First-principles data

compound	system	functional	remark	Hf 4f7/2 BE (vs. E_vac of the adsorbate-free surface, one-point calibration to experiment) [eV]
amorphous HfO2 with a surface fluorine density of 6.7 nm⁻²	surface Hf atom (bonded to 3 O and 3 F, and to O of the adsorbate; 2.7 Å below the adsorbate-free surface's top heavy atom) beside intact adsorbed MeOH, surface coverage 0.84 nm⁻²	PBEsol ΔSCF on r²SCAN+rVV10 geometries	its lab check passed, but had no case like this; one small patch, and a learned potential made the glass; the surface is metastable, as it has a lower form; its calibration, in a metal, may not carry over; a bond of the surface opens; less sure for a transition metal in a compound	22.19